Computed values

| crystal | symmetry | system | theory | E_f [eV] |
|---|---|---|---|---|
| BaCuN | No. 2 | point defect Va(N)[0] (site 2 of 2), 36-atom cell, from the pure elements | hybrid DFT (HSE06) | 1.78 |